{"compound": "S2Si", "space_group": "Pna21", "system": "at T = 300 K", "method": "DFT (r2SCAN)", "frequency below which heat is carried (50%) [cm-1]": 61, "frequency below which heat is carried (90%) [cm-1]": 198}